Simulation summary

Calculations on GeSi₂O₆ [C2, No. 5] with rVV10 (remark: doubtful) yield a hole mass (harmonic mean over directions) of 3.318 m_e.

Calculations on cubic strontium zirconate with TPSS (remark: doubtful) yield a hole mass (harmonic mean over directions) of 1.252 m_e.

With r²SCAN+SOC, we obtain for BaCaTi₂O₆ [Fm3̄m, No. 225] (biaxially strained by -1.5% in the (111) plane) (remark: doubtful: the result may have an error that comes from the set-up or the analysis) a hole mass (harmonic mean over directions) of 1.168 m_e.

Calculations on perovskite cesium cadmium fluoride with DFT-PBEsol (remark: doubtful) yield a hole mass (harmonic mean over directions) of 1.017 m_e.

With DFT (LDA), we obtain for cubic CsO₄Cl [F4̄3m, No. 216] (remark: doubtful) a hole mass (harmonic mean over directions) of 3.213 m_e.

With DFT-PBEsol, we obtain for cubic barium titanate (biaxially strained by -3% in the (110) plane) (remark: doubtful) a hole mass (harmonic mean over directions) of 0.561 m_e.

Calculations on AlBN₂ [Pmm2, No. 25] with DFT (LDA) yield a hole mass (harmonic mean over directions) of 1.679 m_e.

With DFT-PBE, we obtain for C₅Si [P3m1, No. 156] ((0001)-plane biaxial strain: +1.5%, cell clamped out of plane) a hole mass (harmonic mean over directions) of 0.521 m_e.

Calculations on RbLiTa₂O₆ [R3m, No. 160] with DFT-PBE yield a hole mass (harmonic mean over directions) of 1.545 m_e.

With DFT-PBE, we obtain for Cs₃Cl₂Br [P6̄m2, No. 187] (remark: doubtful) a hole mass (harmonic mean over directions) of 4.325 m_e.

With DFT-PBEsol, we obtain for InGaSc₂N₄ [Pm, No. 6] (remark: doubtful) a hole mass (harmonic mean over directions) of 1.814 m_e.

Calculations on HfGe3O8 [C2/m] with DFT-PBE yield a hole mass (harmonic mean over directions) of 1.599 m_e.

Calculations on wolframite indium tantalate [P2/c, No. 13] with DFT-PBE yield a hole mass (harmonic mean over directions) of 2.117 m_e.

Calculations on MgZn₃O₄ [Cm, No. 8] (biaxially strained by +1.5% in the (001) plane) with DFT-PBE yield a hole mass (harmonic mean over directions) of 0.631 m_e, an energy relative to the unstrained cell of 2.809 meV/atom and a mean in-plane stress, positive in tension of 2.521 GPa.

With DFT-PBE, we obtain for HfTi₂SiO₈ [Pmmm, No. 47] (under 7.5 GPa) a hole mass (harmonic mean over directions) of 2.188 m_e.

Calculations on Na2LiAlH6 [Fm-3m] (-1% uniaxial strain along [110]) with DFT-PBE (remark: doubtful) yield a hole mass (harmonic mean over directions) of 0.630 m_e.

With MS2, we obtain for Hf₃Si₃N₈ [P31c, No. 159] a hole mass (harmonic mean over directions) of 1.070 m_e.

Calculations on Al₃B₅N₈ [Pmm2, No. 25] (under 2 GPa) with vdW-DF-cx yield a hole mass (harmonic mean over directions) of 1.465 m_e.

Calculations on RbNaSeO₄ [P3̄m1, No. 164] with AM05 (remark: doubtful) yield a hole mass (harmonic mean over directions) of 4.553 m_e.

Calculations on wurtzite CdTe [P63mc] (-0.5% uniaxial strain along [1-100]) with DFT (LDA) yield a hole mass (harmonic mean over directions) of 0.155 m_e, an energy relative to the unstrained cell of 0.108 meV/atom and a uniaxial stress, positive in tension of -0.204 GPa. Experimentally, unstrained CdTe (zincblende, F-43m) has a hole mass of 0.66 m_e (77 K).

With GLLB-SC, we obtain for W₃MoS₄Se₄ [P3m1, No. 156] (biaxially strained by -3% in the (0001) plane) a hole mass (harmonic mean over directions) of 0.793 m_e.

With DFT-PBEsol, we obtain for SnSi₄C₅ [R3m, No. 160] (biaxially strained by -1.5% in the (0001) plane) a hole mass (harmonic mean over directions) of 0.601 m_e, an energy relative to the unstrained cell of 8.560 meV/atom and a mean in-plane stress, positive in tension of -8.130 GPa.

Calculations on InGaAl₄N₆ [Cm, No. 8] (under uniaxial strain of -2.25% in the [010] direction) with DFT-PBEsol (remark: doubtful) yield a hole mass (harmonic mean over directions) of 1.223 m_e.

With WC, we obtain for rock-salt KBr [Fm-3m] a hole mass (harmonic mean over directions) of 1.308 m_e.